formula	symmetry	method	remark	result
Ti2CrPt	Fm-3m	r2SCAN	-	mean atomic volume 14.5 A^3/atom
intermetallic BaCd	Pm-3m	r2SCAN	-	λ at the reflectance dip 680 nm; R_min at the reflectivity dip 47 %
B2 GaRu	-	r2SCAN	-	C_abs/V of a small sphere in water (400–700 nm) 21 μm²/μm³; C_abs/V of a small sphere in water (700–1350 nm) 7.2 μm²/μm³
zirconium zinc antimonide ZrZnSb2	P4/mmm	HSE06	-	calculated VBM–CBM gap 0.00 eV
calcium palladium germanide CaPd2Ge	Pnma	r2SCAN	-	imaginary part of the interband dielectric function at 3 eV 10; imaginary part of the interband dielectric function at 5 eV 5.0
intermetallic SrCaAg2Bi2	P-3m1	r2SCAN+rVV10	-	Fermi-level density of states g(EF) in the presence of SOC 0.05 per eV per atom
rubidium scandium uranium selenide Rb2Sc2USe6	C2/m	r2SCAN+rVV10	-	average Bader charge of Rb 0.81 e; average Bader charge of Sc 1.82 e; average Bader charge of U 1.99 e; average Bader charge of Se -1.21 e
ScSbTe	I4/mmm	r2SCAN+rVV10	-	average interband contribution to Im(ε) in the 800–2500 nm range 14
Mg3MnTe4	Pmn21	r2SCAN+rVV10	-	calculated smallest valence-to-conduction band separation at the same k-point 2.67 eV; calculated band gap including spin-orbit coupling 2.45 eV
Li2SnBr4	C2/m	r2SCAN+rVV10	-	average Bader volume per Li atom 4.0 Å³; average Bader volume per Sn atom 23.6 Å³; average Bader volume per Br atom 39.8 Å³
Ni9InSb2	P4/mmm	r2SCAN	-	rigidity modulus 84.9 GPa; Young's modulus E 221 GPa; Poisson ratio 0.30; theoretical density 9.77 g/cm^3; bulk modulus 184 GPa; elastic anisotropy (universal index) 0.14
magnesium copper germanide Mg3Cu8Ge	R3m	r2SCAN	-	C_abs/V of a small sphere in water (400–700 nm) 17 μm²/μm³; C_abs/V of a small sphere in water (700–1350 nm) 3.8 μm²/μm³
intermetallic MgAu6Zn8	R-3	r2SCAN	-	average Bader charge of Mg 1.61 e; average Bader charge of Au -0.95 e; average Bader charge of Zn 0.51 e
intermetallic Ni5Cu2Zn2	C2/m	r2SCAN	-	EFG Vzz (Cu) 0.71 ×10²¹ V/m²; (Vxx − Vyy)/Vzz at the Cu site 0.88; absolute value of the nuclear quadrupole coupling constant of copper 3.78 MHz; highest pure quadrupole resonance frequency of copper 2.12 MHz; EFG Vzz (Zn) 0.97 ×10²¹ V/m²; (Vxx − Vyy)/Vzz at the Zn site 0.87
copper iron chloride CuFeCl5	P-1	r2SCAN+U+rVV10	-	first-neighbor distance r(Fe–Cl) 2.17 Å; first-neighbor distance r(Cu–Cl) 2.26 Å
EuAu2Si2	I4/mmm	r2SCAN	metallic, and in good metals electrons carry most of the heat	K/μ 2.17; longitudinal speed of sound 4.01 km s⁻¹; shear sound velocity 2.14 km s⁻¹; mean sound speed 2.39 km s⁻¹; θ_Debye 266 K; lower limit of lattice thermal conductivity 0.64 W/(m K)
tantalum palladium boride TaPdB	Cmcm	r2SCAN	-	spectral reflectance R(λ) at 450 nm 53 %; spectral reflectance R(λ) at 550 nm 52 %; spectral reflectance R(λ) at 633 nm 53 %; spectral reflectance R(λ) at 650 nm 53 %
Rh3InSnS2	R-3m	r2SCAN	-	average Bader charge of Rh -0.17 e; average Bader charge of In 0.87 e; average Bader charge of Sn 0.86 e; average Bader charge of S -0.60 e
intermetallic Sr2Rh3IrGa4	P-4m2	r2SCAN	-	calculated VBM–CBM gap 0.00 eV
rubidium iron oxide Rb5Fe3O6	I-42d	r2SCAN+U	-	effective density of states at the valence band edge at 300 K 6.1e+20 per cm³; spacing between the uppermost valence band and the next one of like spin 0.00 eV; ΔE to VB top of opposite spin 0.03 eV
Rb2NbS3	P-1	r2SCAN+rVV10	-	electron effective mass mn* (density of states) 2.5 m0; conduction band effective density of states Nc at 300 K 1e+20 per cm³; energy separation to the next conduction band 0.40 eV; mh 5.5 m0; effective hole mass for density of states calculations 7.5 m0; effective density of states at the valence band edge at 300 K 5.2e+20 per cm³
lithium dysprosium oxide LiDyO2	P2_1/c	r2SCAN	-	rigidity modulus 50.7 GPa; Young's modulus E 133 GPa; Poisson ratio 0.31; theoretical density 6.46 g/cm^3; bulk modulus 110 GPa; elastic anisotropy (universal index) 0.55
CaSiF6·2H2O	P2_1/c	r2SCAN	-	K/μ 1.92; longitudinal speed of sound 5.27 km s⁻¹; shear sound velocity 2.92 km s⁻¹; mean sound speed 3.25 km s⁻¹; θ_Debye 456 K; lower limit of lattice thermal conductivity 1.4 W/(m K)
europium iron nitride Eu2FeN3	P-1	r2SCAN	-	calculated VBM–CBM gap 0.00 eV